Simulation summary

PBEsol gives ScLaYAg (space group P4mm, #99) a near-Fermi-level density of states (DOS, window half-width ≈ 0.2 eV) of 1.425 states/eV per atom, a G$_{VRH}$ of 25.33 GPa, an isotropic Young's modulus in the Voigt–Reuss–Hill (VRH) scheme of 64.34 GPa, an elastic stiffness constant C$_{11}$ of 77.89 GPa, an elastic stiffness constant C$_{12}$ of 34.60 GPa and an elastic stiffness constant C$_{13}$ of 37.03 GPa.
TASK predicts that CuPbBi (space group F$\bar{4}$3m, #216) has a near-Fermi-level density of states (DOS, window half-width ≈ 0.2 eV) of 0.202 states/eV per atom and an average Fermi velocity of 5.272 10⁵ m/s.
BEEF-vdW gives Pt3Ga (space group Pm-3m) (on the lattice of Pt3Pb) a near-Fermi-level density of states (DOS, window half-width ≈ 0.2 eV) of 0.935 states/eV per atom and an average Fermi velocity of 2.882 10⁵ m/s.
optB88-vdW predicts that TiTa$_{2}$Mn$_{3}$ (space group P4/mmm, #123) has a near-Fermi-level density of states (DOS, window half-width ≈ 0.2 eV) of 0.746 states/eV per atom and a largest on-site spin moment of 0.012 Bohr magnetons.